{"formula": "MgAu3", "sg": "I4/mmm", "case": "on the lattice of TiAu3", "xc": "r2SCAN", "resistivity times mean free path, ρλ (in the basal plane) [10⁻¹⁶ Ω m²]": 9.305, "resistivity times mean free path, ρλ (along c) [10⁻¹⁶ Ω m²]": 8.803}
{"formula": "SrMgAuSi2", "sg": "I-4m2", "xc": "PBEsol", "resistivity times mean free path, ρλ (in the basal plane) [10⁻¹⁶ Ω m²]": 19.31, "resistivity times mean free path, ρλ (along c) [10⁻¹⁶ Ω m²]": 21.28, "Poisson's ratio (Hill average)": 0.223, "longitudinal speed of sound in a polycrystal [km/s]": 4.873, "transverse speed of sound in a polycrystal [km/s]": 2.910, "elastic Debye temperature [K]": 353.5}
{"formula": "rhombohedral Ga2LiSc", "sg": "#166", "xc": "r2SCAN", "resistivity times mean free path, ρλ (in the basal plane) [10⁻¹⁶ Ω m²]": 20.44, "resistivity times mean free path, ρλ (along c) [10⁻¹⁶ Ω m²]": 17.52}
{"formula": "tetragonal Ag2Au2La", "sg": "#139", "xc": "PBEsol", "resistivity times mean free path, ρλ (in the basal plane) [10⁻¹⁶ Ω m²]": 18.82, "resistivity times mean free path, ρλ (along c) [10⁻¹⁶ Ω m²]": 11.49, "Poisson's ratio (Hill average)": 0.393}
{"formula": "Ta2InAl", "sg": "I-4m2", "case": "on the lattice of Zr2InAl", "xc": "r2SCAN", "resistivity times mean free path, ρλ (in the basal plane) [10⁻¹⁶ Ω m²]": 21.20, "resistivity times mean free path, ρλ (along c) [10⁻¹⁶ Ω m²]": 7.589}
{"formula": "tetragonal CaPPt3", "sg": "#107", "xc": "PBEsol", "resistivity times mean free path, ρλ (in the basal plane) [10⁻¹⁶ Ω m²]": 17.82, "resistivity times mean free path, ρλ (along c) [10⁻¹⁶ Ω m²]": 9.484, "Poisson's ratio (Hill average)": 0.340, "longitudinal speed of sound in a polycrystal [km/s]": 4.382, "transverse speed of sound in a polycrystal [km/s]": 2.158, "elastic Debye temperature [K]": 280.0}
{"formula": "ScTaP2", "sg": "R-3m", "case": "on the lattice of ScZrP2", "xc": "PBEsol", "resistivity times mean free path, ρλ (in the basal plane) [10⁻¹⁶ Ω m²]": 14.30, "resistivity times mean free path, ρλ (along c) [10⁻¹⁶ Ω m²]": 22.32}
{"formula": "HfTi2InB", "sg": "P4/mmm", "xc": "PBEsol", "resistivity times mean free path, ρλ (in the basal plane) [10⁻¹⁶ Ω m²]": 15.66, "resistivity times mean free path, ρλ (along c) [10⁻¹⁶ Ω m²]": 14.72, "Poisson's ratio (Hill average)": 0.210, "longitudinal speed of sound in a polycrystal [km/s]": 5.755, "transverse speed of sound in a polycrystal [km/s]": 3.485, "elastic Debye temperature [K]": 447.6}
{"formula": "tetragonal NiTi2V", "sg": "#123", "xc": "r2SCAN", "resistivity times mean free path, ρλ (in the basal plane) [10⁻¹⁶ Ω m²]": 5.907, "resistivity times mean free path, ρλ (along c) [10⁻¹⁶ Ω m²]": 12.04}
{"formula": "tetragonal AuHfNiTi", "sg": "#99", "xc": "r2SCAN", "resistivity times mean free path, ρλ (in the basal plane) [10⁻¹⁶ Ω m²]": 11.40, "resistivity times mean free path, ρλ (along c) [10⁻¹⁶ Ω m²]": 19.03}
{"formula": "tetragonal AuCuPt4", "sg": "#123", "xc": "PBEsol", "resistivity times mean free path, ρλ (in the basal plane) [10⁻¹⁶ Ω m²]": 5.406, "resistivity times mean free path, ρλ (along c) [10⁻¹⁶ Ω m²]": 7.915, "Poisson's ratio (Hill average)": 0.386, "longitudinal speed of sound in a polycrystal [km/s]": 4.081, "transverse speed of sound in a polycrystal [km/s]": 1.757, "elastic Debye temperature [K]": 241.1}
{"formula": "Al2LaInSi", "sg": "I4mm", "xc": "PBEsol", "resistivity times mean free path, ρλ (in the basal plane) [10⁻¹⁶ Ω m²]": 17.59, "resistivity times mean free path, ρλ (along c) [10⁻¹⁶ Ω m²]": 12.95, "Poisson's ratio (Hill average)": 0.391}